Relaxed structures from a DFT study of vanadium (V, which isn't a vacancy) on B's site in Al7BN8 (Cm)

They can include metastable forms and reference structures, such as a clean host or a free molecule. Learned potentials proposed many of the starting structures, and made any amorphous part.

A periodic cell (Al42B5N48V, charge +2), relaxed in r2SCAN with forces of up to 0.21 eV/Å left:
96
Lattice="9.7657 0 0.0055 4.8829 -9.1373 0.0027 -0.0177 0 -10.5579" pbc="T T T"
Al 5 -6.08 -10.548
N 12.898 -6.096 -10.536
Al 9.884 -3.058 -10.544
N 8.016 -3.044 -10.538
N 3.122 0 -10.525
Al 5.004 0 -10.545
Al 7.356 -7.605 -9.735
N 10.374 -7.586 -9.653
Al 12.25 -7.587 -9.676
Al 2.484 -4.618 -9.654
Al 7.367 -4.522 -9.651
N 5.49 -1.551 -9.656
Al 7.366 -1.553 -9.679
Al 2.473 -1.534 -9.738
N 5.487 -7.637 -9.634
N 10.371 -4.594 -9.627
N 5.488 -4.544 -9.63
N 10.37 -1.501 -9.63
N 7.967 -7.605 -7.873
Al 9.931 -7.576 -7.879
Al 4.878 -7.546 -7.894
Al 4.946 -4.585 -7.862
Al 9.83 -4.554 -7.859
Al 5.048 -1.561 -7.882
Al 9.761 -1.592 -7.891
N 3.085 -1.536 -7.876
N 12.756 -7.497 -7.803
N 3.034 -4.733 -7.802
N 7.918 -4.408 -7.799
N 7.871 -1.643 -7.806
N 5.538 -6.101 -6.995
N 10.589 -6.07 -6.999
B 12.216 -6.088 -6.986
Al 7.368 -5.994 -6.964
Al 2.484 -3.146 -6.967
N 5.706 -3.066 -7.003
B 7.333 -3.052 -6.988
N 10.421 -3.037 -6.992
N 0.723 -0.001 -7.018
V 2.548 -0.002 -7.013
N 5.475 0 -6.991
Al 7.357 -0.001 -6.979
N 12.748 -6.097 -5.4
N 7.865 -3.043 -5.404
Al 4.876 -6.091 -5.272
N 8.014 -6.094 -5.254
N 3.132 -3.045 -5.257
Al 9.759 -3.047 -5.268
Al 9.896 -6.081 -5.244
Al 5.013 -3.057 -5.247
Al 0.064 -0.001 -5.188
N 3.024 -0.002 -5.247
Al 4.967 -0.001 -5.215
N 7.978 -0.001 -5.249
N 5.499 -7.593 -4.352
Al 2.498 -4.551 -4.36
N 5.501 -4.602 -4.358
Al 7.38 -4.588 -4.356
N 10.384 -4.537 -4.356
N 10.384 -7.621 -4.341
Al 12.261 -7.632 -4.346
Al 7.367 -7.519 -4.28
Al 2.484 -1.621 -4.283
N 5.502 -1.516 -4.343
Al 7.379 -1.508 -4.348
N 10.382 -1.544 -4.349
Al 4.952 -7.623 -2.561
Al 9.851 -7.596 -2.558
Al 4.962 -4.56 -2.579
Al 9.845 -4.578 -2.576
Al 4.968 -1.542 -2.561
Al 9.836 -1.515 -2.559
N 12.808 -7.743 -2.515
N 7.933 -7.479 -2.487
N 7.928 -4.695 -2.525
N 3.046 -4.445 -2.528
N 3.049 -1.663 -2.49
N 7.927 -1.398 -2.517
N 5.717 -6.09 -1.738
B 7.346 -6.072 -1.716
N 10.438 -6.083 -1.713
Al 12.275 -6.089 -1.702
B 2.463 -3.07 -1.719
N 5.555 -3.054 -1.715
Al 7.392 -3.051 -1.705
N 10.6 -3.047 -1.735
N 0.67 0 -1.714
Al 2.508 -0.002 -1.705
N 5.711 0.001 -1.739
B 7.342 -0.002 -1.724
N 7.874 -6.065 -0.135
N 2.991 -3.076 -0.136
N 7.873 -0.002 -0.126
Al 9.774 -6.079 -0.007
Al 4.89 -3.06 -0.009
Al 9.765 -0.001 -0.001

A periodic cell (Al42B5N48V, atomic moments summing to 1.8 μB), relaxed in r2SCAN with forces of up to 0.14 eV/Å left:
96
Lattice="9.7657 0 0.0055 4.8829 -9.1373 0.0027 -0.0177 0 -10.5579" pbc="T T T"
Al -0.001 -0.001 -10.557
Al 5 -6.083 -10.542
N 12.898 -6.093 -10.538
Al 9.884 -3.057 -10.537
N 8.016 -3.046 -10.54
N 3.119 -0.001 -10.516
Al 5.004 0 -10.54
Al 7.366 -7.585 -9.707
N 10.4 -7.588 -9.672
Al 12.263 -7.589 -9.668
Al 2.483 -1.555 -9.708
N 5.516 -1.55 -9.675
Al 7.379 -1.551 -9.67
N 5.483 -7.631 -9.637
Al 2.486 -4.618 -9.646
N 10.369 -4.598 -9.625
N 5.487 -4.541 -9.629
Al 7.369 -4.523 -9.643
N 10.366 -1.508 -9.633
N 8.02 -7.453 -7.96
N 3.138 -1.686 -7.962
Al 4.889 -7.589 -7.865
Al 9.891 -7.554 -7.898
Al 4.939 -4.589 -7.855
Al 9.823 -4.55 -7.851
Al 5.008 -1.584 -7.901
Al 9.771 -1.549 -7.862
N 12.74 -7.496 -7.803
N 3.028 -4.756 -7.798
N 7.912 -4.384 -7.795
N 7.856 -1.645 -7.805
N 5.536 -6.097 -6.997
N 10.597 -6.068 -6.999
B 12.215 -6.092 -6.999
Al 7.377 -6.006 -6.991
Al 2.493 -3.133 -6.994
N 5.713 -3.07 -7.002
B 7.331 -3.047 -7.001
N 10.418 -3.04 -6.993
N 0.588 0 -7.018
V 2.616 -0.001 -7.023
N 5.419 0 -6.992
Al 7.331 -0.002 -6.975
N 12.756 -6.096 -5.394
N 7.873 -3.043 -5.397
Al 4.883 -6.096 -5.276
N 8.007 -6.097 -5.255
Al 9.89 -6.088 -5.252
Al 5.008 -3.051 -5.254
N 3.125 -3.042 -5.258
Al 9.766 -3.042 -5.273
Al 0.068 0 -5.236
Al 4.926 0 -5.186
N 7.956 -0.001 -5.24
N 3.062 -0.001 -5.081
N 5.501 -4.598 -4.36
Al 7.382 -4.591 -4.369
Al 2.499 -4.548 -4.371
N 10.384 -4.54 -4.358
N 5.486 -7.591 -4.344
Al 7.37 -7.552 -4.283
N 10.401 -7.609 -4.333
Al 12.267 -7.631 -4.345
Al 2.486 -1.587 -4.286
N 5.518 -1.529 -4.335
Al 7.384 -1.508 -4.348
N 10.368 -1.546 -4.342
Al 4.955 -7.625 -2.565
Al 9.847 -7.592 -2.563
Al 4.962 -4.564 -2.584
Al 9.844 -4.574 -2.581
Al 4.963 -1.547 -2.565
Al 9.839 -1.513 -2.563
N 12.81 -7.744 -2.505
N 7.929 -7.46 -2.471
N 7.929 -4.685 -2.534
N 3.047 -4.456 -2.537
N 3.045 -1.682 -2.474
N 7.929 -1.398 -2.508
N 5.711 -6.088 -1.736
B 7.354 -6.076 -1.712
N 10.437 -6.079 -1.713
Al 12.275 -6.09 -1.702
B 2.471 -3.066 -1.714
N 5.554 -3.059 -1.715
Al 7.391 -3.05 -1.704
N 10.594 -3.05 -1.732
N 0.676 0 -1.715
Al 2.515 -0.002 -1.697
N 5.708 0 -1.74
B 7.348 -0.003 -1.719
N 7.871 -6.053 -0.153
N 2.988 -3.088 -0.155
N 7.889 -0.002 -0.129
Al 9.772 -6.085 -0.004
Al 4.888 -3.054 -0.006

A periodic cell (Al42B5N48V, charge -2, atomic moments summing to 3 μB), relaxed in r2SCAN with forces of up to 0.16 eV/Å left:
96
Lattice="9.7657 0 0.0055 4.8829 -9.1373 0.0027 -0.0177 0 -10.5579" pbc="T T T"
Al 4.849 -3.036 -10.552
Al 0.008 0 -10.552
Al 5.013 0 -10.551
Al 4.999 -6.073 -10.537
Al 9.732 -6.102 -10.549
N 12.894 -6.076 -10.531
N 8.011 -3.062 -10.534
Al 9.882 -3.065 -10.534
Al 7.366 -7.645 -9.654
N 10.425 -7.596 -9.685
Al 12.277 -7.584 -9.664
Al 7.394 -1.555 -9.666
Al 2.483 -1.497 -9.662
N 5.543 -1.542 -9.689
N 5.465 -7.619 -9.645
Al 2.481 -4.594 -9.629
N 10.358 -4.608 -9.619
N 5.474 -4.53 -9.622
Al 7.363 -4.545 -9.627
N 10.349 -1.518 -9.643
N 3.22 -1.912 -8.055
N 8.099 -7.237 -8.043
Al 4.901 -7.603 -7.855
Al 9.887 -7.541 -7.907
Al 5.007 -1.599 -7.912
Al 9.784 -1.536 -7.852
N 12.737 -7.492 -7.804
N 3.017 -4.794 -7.78
Al 4.922 -4.575 -7.844
Al 9.805 -4.565 -7.841
N 7.9 -4.346 -7.779
N 7.854 -1.648 -7.807
V 2.666 -0.016 -7.162
N 5.528 -6.085 -6.994
N 10.612 -6.069 -6.989
B 12.216 -6.102 -7.01
Al 7.375 -5.994 -6.983
Al 2.491 -3.144 -6.986
N 5.73 -3.069 -6.991
N 10.41 -3.054 -6.991
B 7.332 -3.04 -7.011
N 0.492 0.001 -7.014
N 5.426 -0.002 -7.003
Al 7.348 -0.002 -6.97
N 12.763 -6.103 -5.373
N 7.88 -3.037 -5.377
Al 4.884 -6.097 -5.275
Al 9.889 -6.091 -5.255
Al 5.007 -3.047 -5.256
Al 9.766 -3.041 -5.272
Al 0.079 0 -5.251
N 8.011 -6.073 -5.242
N 3.13 -3.065 -5.244
Al 4.897 0.001 -5.191
N 7.949 -0.001 -5.221
N 7.98 -9.135 -4.936
Al 2.5 -4.558 -4.365
N 5.503 -4.595 -4.354
Al 7.382 -4.58 -4.362
N 10.386 -4.543 -4.351
N 5.477 -7.586 -4.339
Al 7.371 -7.56 -4.309
N 10.412 -7.603 -4.333
Al 12.269 -7.633 -4.34
Al 2.487 -1.575 -4.318
N 10.36 -1.551 -4.337
N 5.529 -1.533 -4.336
Al 7.386 -1.507 -4.342
Al 4.957 -7.621 -2.564
Al 9.829 -7.589 -2.575
Al 4.954 -4.562 -2.581
Al 9.836 -4.575 -2.578
Al 4.945 -1.548 -2.577
Al 9.842 -1.517 -2.562
N 12.81 -7.743 -2.495
N 7.913 -7.425 -2.475
N 7.925 -4.67 -2.531
N 3.043 -4.471 -2.534
N 3.029 -1.714 -2.482
N 7.929 -1.397 -2.497
N 5.71 0.001 -1.756
N 5.7 -6.081 -1.735
B 7.356 -6.085 -1.699
N 10.428 -6.081 -1.708
Al 12.268 -6.091 -1.691
B 2.473 -3.056 -1.704
N 5.545 -3.055 -1.711
N 10.583 -3.056 -1.731
Al 7.385 -3.049 -1.694
N 0.676 0 -1.72
Al 2.519 -0.001 -1.739
B 7.351 -0.001 -1.719
N 7.85 -6.072 -0.161
N 2.967 -3.07 -0.167
N 7.899 -0.001 -0.134
N 3.165 -0.001 -0.025

A periodic cell (Al42B5N48V, charge -1, atomic moments summing to 2.5 μB), relaxed in r2SCAN with forces of up to 0.15 eV/Å left:
96
Lattice="9.7657 0 0.0055 4.8829 -9.1373 0.0027 -0.0177 0 -10.5579" pbc="T T T"
Al 0.001 -0.001 -10.554
Al 9.887 -9.136 -10.539
Al 5.004 -6.083 -10.538
N 12.9 -6.089 -10.537
N 8.015 -3.052 -10.539
Al 9.884 -3.06 -10.537
N 3.123 -0.001 -10.531
Al 7.368 -7.595 -9.682
N 10.416 -7.591 -9.68
Al 12.272 -7.588 -9.666
Al 7.385 -1.552 -9.669
Al 2.481 -1.549 -9.7
N 5.529 -1.547 -9.687
N 5.477 -7.63 -9.636
Al 2.485 -4.611 -9.641
N 10.365 -4.602 -9.623
N 5.483 -4.538 -9.628
Al 7.368 -4.531 -9.635
N 10.357 -1.511 -9.636
N 8.062 -7.339 -8.015
N 3.173 -1.8 -8.03
Al 4.9 -7.606 -7.851
Al 9.884 -7.546 -7.906
Al 4.937 -4.588 -7.852
Al 5.003 -1.594 -7.914
Al 9.775 -1.54 -7.854
N 12.739 -7.496 -7.803
N 3.029 -4.778 -7.794
Al 9.815 -4.557 -7.848
N 7.908 -4.365 -7.787
N 7.85 -1.646 -7.808
V 2.681 -0.025 -7.051
N 5.534 -6.094 -6.996
N 10.606 -6.069 -6.995
B 12.217 -6.099 -7.004
Al 7.38 -6.006 -6.994
Al 2.493 -3.147 -7.006
N 5.717 -3.07 -6.999
B 7.33 -3.044 -7.006
N 10.416 -3.047 -6.995
N 0.545 -0.007 -7.015
N 5.414 -0.004 -6.993
Al 7.337 -0.003 -6.97
N 12.76 -6.097 -5.388
N 7.874 -3.038 -5.391
Al 4.885 -6.099 -5.277
Al 9.888 -6.089 -5.255
N 3.12 -3.042 -5.26
Al 5.003 -3.046 -5.257
Al 9.766 -3.038 -5.275
Al 4.958 -9.135 -5.247
Al 9.793 -9.133 -5.174
N 8.007 -6.087 -5.249
N 7.952 0 -5.228
N 7.961 -9.132 -4.978
N 5.499 -4.595 -4.361
Al 7.38 -4.585 -4.369
Al 2.498 -4.548 -4.376
N 10.383 -4.539 -4.359
N 5.478 -7.589 -4.337
Al 7.368 -7.553 -4.283
N 10.409 -7.602 -4.33
Al 12.27 -7.629 -4.343
Al 2.484 -1.579 -4.283
N 5.521 -1.531 -4.333
Al 7.384 -1.507 -4.346
N 10.362 -1.546 -4.338
Al 4.955 -7.622 -2.562
Al 9.839 -7.586 -2.566
Al 4.957 -4.563 -2.585
Al 9.839 -4.573 -2.583
Al 4.956 -1.549 -2.568
Al 9.838 -1.514 -2.561
N 12.809 -7.744 -2.5
N 7.923 -7.441 -2.464
N 7.926 -4.674 -2.536
N 3.044 -4.464 -2.543
N 3.04 -1.694 -2.47
N 7.927 -1.395 -2.502
Al 7.398 -9.136 -1.704
N 10.587 -9.136 -1.742
N 5.706 -6.082 -1.735
B 7.355 -6.077 -1.706
N 10.434 -6.075 -1.711
Al 12.273 -6.09 -1.699
B 2.471 -3.064 -1.714
N 5.551 -3.059 -1.714
N 10.588 -3.053 -1.734
Al 7.389 -3.049 -1.701
N 0.674 0 -1.715
B 7.346 -0.001 -1.718
N 7.862 -6.052 -0.163
N 2.979 -3.092 -0.172
N 7.892 -0.003 -0.132
Al 9.761 -6.093 0.002
Al 4.877 -3.049 -0.002

A periodic cell (Al42B5N48V, charge +1, atomic moments summing to 0.9 μB), relaxed in r2SCAN with forces of up to 0.16 eV/Å left:
96
Lattice="9.7657 0 0.0055 4.8829 -9.1373 0.0027 -0.0177 0 -10.5579" pbc="T T T"
Al 5 -6.084 -10.541
N 12.896 -6.093 -10.539
Al 9.882 -3.056 -10.539
N 8.013 -3.046 -10.541
N 3.118 -0.001 -10.526
Al 5.001 -0.001 -10.543
Al 7.356 -7.598 -9.724
N 10.388 -7.588 -9.664
Al 12.259 -7.587 -9.67
N 5.505 -1.551 -9.667
Al 7.376 -1.552 -9.673
Al 2.473 -1.541 -9.726
N 5.482 -7.637 -9.634
Al 2.485 -4.618 -9.648
N 10.371 -4.595 -9.627
N 5.488 -4.545 -9.63
Al 7.368 -4.521 -9.645
N 10.364 -1.503 -9.631
Al 4.892 -7.573 -7.873
Al 9.915 -7.568 -7.888
N 8.001 -7.536 -7.929
Al 4.949 -4.591 -7.858
Al 9.832 -4.549 -7.856
N 3.117 -1.602 -7.931
Al 5.031 -1.57 -7.891
Al 9.774 -1.567 -7.871
N 12.752 -7.496 -7.802
N 3.037 -4.742 -7.8
N 7.92 -4.397 -7.797
N 7.868 -1.642 -7.805
N 5.541 -6.102 -6.995
N 10.593 -6.069 -6.996
B 12.215 -6.089 -6.991
Al 7.376 -6.006 -6.982
Al 2.493 -3.132 -6.986
N 5.71 -3.071 -7
B 7.332 -3.048 -6.993
N 10.424 -3.037 -6.993
N 0.67 -0.002 -7.009
V 2.588 0.001 -6.997
N 5.452 -0.001 -6.99
Al 7.344 0 -6.976
N 12.751 -6.096 -5.4
N 7.867 -3.042 -5.402
Al 4.879 -6.094 -5.275
N 8.008 -6.096 -5.257
Al 5.006 -3.056 -5.25
N 3.125 -3.044 -5.26
Al 9.762 -3.045 -5.273
Al 9.89 -6.084 -5.247
Al 0.062 -0.001 -5.214
N 3.021 -0.001 -5.157
Al 4.941 -0.001 -5.207
N 7.963 -0.001 -5.244
N 5.5 -4.601 -4.36
Al 7.38 -4.589 -4.364
Al 2.497 -4.549 -4.367
N 10.382 -4.538 -4.358
N 5.489 -7.594 -4.349
N 10.386 -7.618 -4.338
Al 12.261 -7.631 -4.347
Al 7.363 -7.527 -4.278
Al 2.48 -1.613 -4.28
N 5.503 -1.522 -4.342
Al 7.377 -1.508 -4.349
N 10.371 -1.546 -4.346
Al 4.955 -7.625 -2.563
Al 9.85 -7.594 -2.559
Al 4.964 -4.562 -2.582
Al 9.847 -4.578 -2.578
Al 4.967 -1.546 -2.563
Al 9.838 -1.515 -2.56
N 12.81 -7.743 -2.512
N 7.933 -7.468 -2.479
N 7.93 -4.69 -2.53
N 3.047 -4.448 -2.533
N 3.05 -1.671 -2.481
N 7.927 -1.396 -2.514
N 5.715 -6.089 -1.735
B 7.349 -6.069 -1.715
N 10.438 -6.082 -1.711
Al 12.275 -6.089 -1.704
B 2.466 -3.07 -1.717
N 5.555 -3.058 -1.715
N 10.598 -3.05 -1.732
Al 7.392 -3.05 -1.705
N 0.673 -0.001 -1.715
Al 2.511 -0.001 -1.704
N 5.71 -0.001 -1.739
B 7.343 -0.001 -1.723
N 7.872 -6.056 -0.143
N 2.99 -3.082 -0.146
N 7.878 -0.001 -0.13
Al 9.773 -6.081 -0.004
Al 4.89 -3.058 -0.007
Al 0.005 -0.001 -0.004

A periodic cell (Al105B14N120V, charge +2), relaxed in r2SCAN:
240
Lattice="9.7746 -9.1373 5.2844 -9.7746 -9.1373 -5.2844 4.8652 -9.1373 -10.5552" pbc="T T T"
N -1.801 -19.815 -13.159
Al -4.888 -16.674 -13.176
N -1.801 -16.733 -13.159
Al 0.064 -22.881 -13.138
Al 0.064 -13.668 -13.138
N 0.814 -21.349 -12.277
V -2.331 -18.274 -12.29
N 0.59 -18.274 -12.267
N -4.233 -15.227 -12.274
N 0.814 -15.2 -12.277
Al -2.404 -15.117 -12.244
N 2.968 -21.329 -10.671
N 2.968 -15.22 -10.671
N -1.917 -12.178 -10.681
Al -4.909 -15.224 -10.553
Al -0.019 -12.174 -10.553
N 3.123 -24.372 -10.526
Al 0.128 -21.337 -10.52
Al 4.868 -21.322 -10.55
N -1.86 -18.274 -10.515
Al 0.087 -18.275 -10.489
N 3.101 -18.274 -10.526
N -1.758 -15.228 -10.531
Al 0.128 -15.212 -10.52
Al 4.868 -15.227 -10.549
N 3.123 -12.176 -10.526
Al 2.462 -10.688 -9.651
N 5.495 -25.911 -9.632
Al 2.481 -22.883 -9.636
N 5.489 -22.821 -9.629
N 0.616 -19.793 -9.615
Al 2.505 -19.779 -9.625
N 5.476 -19.822 -9.631
N 0.616 -16.756 -9.615
Al 2.505 -16.769 -9.625
N -4.273 -16.728 -9.633
Al -2.406 -16.651 -9.553
N 5.476 -16.727 -9.631
N -4.274 -13.737 -9.642
Al -2.395 -13.717 -9.633
N 0.6 -13.668 -9.626
Al 2.482 -13.665 -9.636
N 5.489 -13.728 -9.629
N 0.593 -10.681 -9.631
N 5.494 -10.637 -9.632
Al 4.943 -22.838 -7.855
Al -4.818 -13.697 -7.862
Al 4.943 -13.712 -7.855
Al -4.814 -10.674 -7.867
Al 4.886 -10.738 -7.891
Al 0.057 -10.647 -7.854
N 3.031 -22.973 -7.792
N 7.921 -22.68 -7.803
N 7.911 -19.916 -7.796
Al 0.08 -19.815 -7.829
Al 4.948 -19.783 -7.849
Al 9.83 -19.801 -7.85
N 3.032 -19.675 -7.787
N 3.032 -16.874 -7.787
Al 4.948 -16.767 -7.848
Al 0.08 -16.735 -7.829
Al 9.83 -16.748 -7.85
N -1.841 -16.618 -7.762
N 7.911 -16.634 -7.796
N 7.921 -13.869 -7.803
N -1.85 -13.833 -7.794
Al 0.066 -13.713 -7.846
N 3.031 -13.576 -7.792
N -6.732 -10.791 -7.804
N 3.012 -10.785 -7.8
N -1.856 -10.534 -7.801
N 3.012 -7.489 -7.8
N 0.657 -21.33 -6.98
Al 2.496 -21.324 -6.97
N 5.701 -21.317 -7.009
B 7.33 -21.293 -6.994
N 10.422 -21.308 -6.981
N 0.819 -18.275 -7.004
B 2.451 -18.275 -6.984
N 5.535 -18.275 -6.988
Al 7.373 -18.275 -6.975
N 10.584 -18.274 -7.003
B 7.33 -15.256 -6.995
N -4.065 -15.228 -7.013
B -2.434 -15.219 -6.973
N 0.657 -15.22 -6.981
Al 2.496 -15.226 -6.97
N 5.701 -15.232 -7.009
N 10.422 -15.241 -6.981
Al 7.371 -12.294 -6.96
B -7.316 -12.197 -7.022
N -4.227 -12.187 -7.005
Al -2.388 -12.182 -6.984
N 0.813 -12.179 -7.008
B 2.433 -12.189 -6.989
N 5.541 -12.184 -6.99
N -4.068 -9.136 -7.026
B -2.437 -9.137 -7.008
N 0.646 -9.137 -6.989
Al 2.477 -9.137 -6.979
N 5.616 -9.137 -7.013
N 2.975 -18.274 -5.393
N 12.741 -18.274 -5.383
N -1.909 -15.227 -5.388
N 7.858 -15.233 -5.397
N -6.78 -12.209 -5.427
N 2.972 -12.175 -5.397
N -1.911 -9.137 -5.406
N 2.972 -6.099 -5.397
Al 5.01 -21.319 -5.251
Al 4.875 -18.274 -5.273
N 8.01 -18.274 -5.252
Al 9.881 -18.274 -5.251
Al 14.632 -18.274 -5.273
Al -0.008 -15.227 -5.266
Al 5.01 -15.23 -5.251
Al 9.755 -15.237 -5.269
Al -4.879 -12.198 -5.293
N -1.753 -12.19 -5.258
Al 0.12 -12.187 -5.253
Al 4.865 -12.188 -5.269
N -6.629 -9.137 -5.261
Al -4.741 -9.137 -5.275
Al -0.015 -9.137 -5.277
Al 0.12 -6.087 -5.253
N 3.136 -21.326 -5.249
Al 0.129 -18.275 -5.243
N 3.136 -15.223 -5.249
N 8.017 -12.184 -5.247
N 3.105 -9.137 -5.247
Al 4.948 -9.137 -5.181
Al -7.279 -10.669 -4.472
Al -7.279 -7.604 -4.472
N 0.614 -19.825 -4.352
Al 2.494 -19.832 -4.366
N 5.494 -19.772 -4.357
Al 7.372 -19.76 -4.361
Al -2.391 -16.784 -4.355
N 5.494 -16.777 -4.357
Al 7.373 -16.788 -4.36
N 0.614 -16.724 -4.352
Al 2.495 -16.716 -4.366
Al 12.237 -16.722 -4.367
N -4.272 -13.683 -4.357
Al -2.389 -13.675 -4.36
N 0.611 -13.728 -4.352
Al 2.488 -13.736 -4.365
N 5.5 -13.674 -4.357
N -4.26 -10.689 -4.38
Al -2.372 -10.693 -4.385
N 0.591 -10.635 -4.351
Al 2.466 -10.633 -4.356
N -4.26 -7.585 -4.38
Al -2.372 -7.58 -4.385
N 0.591 -7.639 -4.351
Al 2.466 -7.64 -4.356
N 0.611 -4.546 -4.352
Al 2.488 -4.537 -4.364
N 10.368 -16.73 -4.347
Al 7.38 -13.694 -4.349
N 10.374 -13.743 -4.342
Al 7.369 -10.761 -4.269
N 5.501 -10.684 -4.349
Al 0.076 -16.764 -2.577
Al 9.832 -16.764 -2.569
Al 4.961 -16.736 -2.582
Al 0.074 -13.693 -2.577
Al 4.957 -13.713 -2.578
Al 9.841 -13.698 -2.562
Al -4.694 -10.702 -2.603
Al 0.061 -10.671 -2.572
Al 4.946 -10.651 -2.557
Al -4.693 -7.572 -2.603
Al 0.061 -7.603 -2.572
Al 4.945 -7.622 -2.557
Al 0.074 -4.582 -2.577
N -1.839 -16.879 -2.513
N 7.919 -16.877 -2.516
N 3.043 -16.62 -2.52
N 3.039 -13.823 -2.526
N -1.843 -13.582 -2.514
N 7.924 -13.578 -2.51
N -1.871 -10.785 -2.519
N 7.933 -10.794 -2.478
N 3.034 -10.532 -2.523
N 3.034 -7.742 -2.523
N -1.871 -7.489 -2.519
N -1.843 -4.692 -2.514
N 3.039 -4.451 -2.525
N 0.669 -18.274 -1.707
Al 2.509 -18.274 -1.724
Al -2.379 -15.235 -1.699
N 0.828 -15.226 -1.736
B 2.458 -15.214 -1.737
N 5.548 -15.224 -1.72
Al 7.386 -15.229 -1.7
N 10.588 -15.232 -1.723
B 12.208 -15.223 -1.705
B -2.418 -12.206 -1.707
N 0.655 -12.18 -1.712
Al 2.496 -12.179 -1.704
N 5.71 -12.182 -1.729
B 7.341 -12.192 -1.689
Al -2.383 -9.137 -1.698
N 0.811 -9.137 -1.733
B 2.447 -9.137 -1.715
N 5.546 -9.137 -1.711
Al 7.387 -9.137 -1.672
B -2.418 -6.068 -1.707
N 0.655 -6.094 -1.712
Al 2.496 -6.095 -1.703
Al -2.379 -3.039 -1.699
N 0.828 -3.048 -1.736
N 2.995 -15.203 -0.143
N 7.866 -12.184 -0.103
N 2.979 -9.137 -0.123
Al 0.127 -15.218 0.013
Al 4.896 -15.213 -0.009
N 8.021 -15.221 0.026
N 3.14 -12.171 0.019
Al 5.017 -12.177 0.029
Al 9.767 -12.185 0.018
Al 0.127 -9.137 0.026
Al 4.88 -9.137 0.01
N 8.026 -9.137 0.044
N 3.139 -6.103 0.019
Al 5.017 -6.097 0.029
Al 0.128 -3.056 0.013
Al 2.504 -13.655 0.905
N 5.503 -13.728 0.927
Al 7.386 -13.735 0.924
Al 2.496 -10.686 0.914
N 5.502 -10.632 0.928
Al 7.384 -10.627 0.929
Al 2.495 -7.589 0.914
N 5.502 -7.642 0.928
Al 2.504 -4.619 0.905
Al 9.851 -10.648 2.708
N 7.935 -10.532 2.771
B 7.347 -9.137 3.566
